crystal; symmetry; system; theory; work function Φ [eV]
(110) ThPtSn surface; F-43m; -; r2SCAN+rVV10; 3.62
(110) HfHg surface; P4/mmm; -; r2SCAN+rVV10; 4.17
(221) CsCl-type LaAg surface; Pm-3m; -; r2SCAN meta-GGA; 2.76
Pt5AlP; P4/mmm; (001) surface; r2SCAN meta-GGA; 5.55
(001) ZrPdGe surface; Pnma; -; r2SCAN+rVV10; 4.31
(041) Sc2Ni2Pb surface; Cmmm; no spin; r2SCAN meta-GGA; 3.85
(001) PbSe3 surface; I4/mcm; -; r2SCAN+rVV10; 5.80
(01-12) CsAc2Te3 surface; P-3m1; -; r2SCAN meta-GGA; 2.51
(111) fluorite-type RhH2 surface; -; -; r2SCAN+rVV10; 5.37
B2 ScRh; Pm-3m; (110) surface; DFT (PBE); 3.95
(110) CaBeSi surface; I41md; -; r2SCAN meta-GGA; 3.65
CaLu3O2N2; R-3m; (01-18) surface; DFT (PBE); 2.46